{"compound": "ScSrTe3", "space_group": "C2/m", "method": "DFT-HSE06", "calculated energy gap [eV]": 1.66}
{"compound": "InNZn2", "space_group": "P6_3/mmc", "system": "lattice parameters set to Mg2InN values", "method": "HSE12s", "calculated energy gap [eV]": 0.00}
{"compound": "GeHfNi2", "space_group": "P6_3/mmc", "method": "LAK", "calculated energy gap [eV]": 0.00}
{"compound": "LiTaSe2", "space_group": "P-6m2", "method": "DFT-HSE06", "calculated energy gap [eV]": 0.95}
{"compound": "Pt5Se6Te4", "space_group": "P3m1", "system": "under an applied pressure of 1.5 GPa", "method": "rVV10", "calculated energy gap [eV]": 0.00}
{"compound": "CuAu-ordered AsGa2P", "system": "1/1 superlattice", "method": "DFT-PBEsol", "calculated energy gap [eV]": 1.04, "measured": "GaP0.5As0.5 (alloy, F-43m): band gap 2.05 eV"}
{"compound": "In4P3Sb", "space_group": "I-42m", "method": "DFT-HSE06", "calculated energy gap [eV]": 0.89}
{"compound": "InGa3P4", "space_group": "Amm2", "system": "on the lattice of InGa3As4", "method": "r²SCAN0", "calculated energy gap [eV]": 2.18}
{"compound": "Cd2La", "space_group": "P6/mmm", "method": "WC", "calculated energy gap [eV]": 0.00}
{"compound": "LaYPtGe", "space_group": "Amm2", "method": "DFT-HSE06", "calculated energy gap [eV]": 0.00}
{"compound": "BaLaPd2P2", "space_group": "C2/m", "method": "DFT-HSE06", "calculated energy gap [eV]": 0.00}
{"compound": "Ba4SeTe3", "space_group": "Pmmm", "system": "at 1.5 GPa", "method": "DFT-PBEsol", "calculated energy gap [eV]": 1.39}
{"compound": "HfIr4Ti3Y2", "space_group": "C222", "system": "uniaxial ε_[100] = +1.6%, ε⊥ = 0", "method": "DFT-HSE06", "calculated energy gap [eV]": 0.00}
{"compound": "As2KTa", "space_group": "I-42d", "system": "-0.8% equibiaxial strain in (001)", "method": "evGW@r²SCAN", "calculated energy gap [eV]": 1.14}
{"compound": "AlPdPt2", "space_group": "P4/mbm", "method": "DFT-PBEsol", "calculated energy gap [eV]": 0.00}
{"compound": "CsCl-type RuV", "system": "(110) plane strained biaxially by +3%, remaining dimensions unchanged", "method": "r²SCAN+D3(BJ)-ATM", "calculated energy gap [eV]": 0.00, "measured": "unstrained RuV (CsCl type, Pm-3m): band gap 0 eV (a metal, no gap)"}
{"compound": "As2In5N2P", "space_group": "R3m", "method": "DFT-HSE06", "calculated energy gap [eV]": 0.00}
{"compound": "Mo3Nb", "space_group": "Cmcm", "system": "lattice parameters set to Ta3Nb values", "method": "r²SCAN+D3(BJ)-ATM+SOC", "calculated energy gap [eV]": 0.00}
{"compound": "CdMg2Te5Zn2", "space_group": "Imm2", "method": "DD-r²SCANH", "calculated energy gap [eV]": 2.71}
{"compound": "AsBe4CsP2", "space_group": "P4/mmm", "method": "DFT-HSE06", "calculated energy gap [eV]": 1.05}
{"compound": "Ge4Pb5Si3", "space_group": "P3m1", "system": "lattice parameters set to Sn5Ge4Si3 values", "method": "sX-LDA", "calculated energy gap [eV]": 0.00}
{"compound": "Mg2HfZr7Zn2", "space_group": "I4mm", "method": "HSEsol", "calculated energy gap [eV]": 0.00}
{"compound": "Ru2CuAl3", "space_group": "Cmmm", "system": "at 7.5 GPa", "method": "DFT-PBEsol", "calculated energy gap [eV]": 0.00}
{"compound": "Pb2Hg4Se3S3", "space_group": "P1", "system": "+2% biaxial strain in the (001) plane", "method": "WC", "calculated energy gap [eV]": 1.35}